First-principles data

a single Ag adatom on Cu(111) under 3% of biaxial compression | transition-state theory on RPBE with r²SCAN+rVV10's prefactor (remark: not checked against measurements; only a scale, as the barrier is under 3 kT) | per-path rate constant for hopping in the lowest-barrier direction at 25 °C: 4.2e+11 s⁻¹ | per-path rate constant for hopping in the lowest-barrier direction at 100 °C: 5.2e+11 s⁻¹ | per-path rate constant for hopping in the lowest-barrier direction at 250 °C: 6.5e+11 s⁻¹ | per-path rate constant for hopping in the lowest-barrier direction at 400 °C: 7.4e+11 s⁻¹